{"formula": "MgCuAs", "sg": "P3m1", "case": "(11-20) surface, 4.1 Å film", "xc": "PBEsol", "surface energy γ [J/m^2]": 0.85}
{"formula": "AlSbSe4", "sg": "C2/m, monoclinic", "case": "neutral Al_i defect, 36-atom supercell", "xc": "HSE06+D3(BJ)", "DOS near EF (about ±0.4 eV) [states/eV per atom]": 0.136}
{"formula": "CaH2F4", "sg": "Fddd, orthorhombic", "case": "(010) surface, 5.0 Å thick film", "xc": "HSE06", "calculated electronic band gap [eV]": 9.31}
{"formula": "Cs2Ca2PAs", "sg": "P4mm", "xc": "optB88-vdW", "calculated largest spacing between adjacent energy levels near the Fermi level [eV]": 1.562, "calculated ε(lowest unoccupied) − ε(highest occupied) [eV]": 1.562}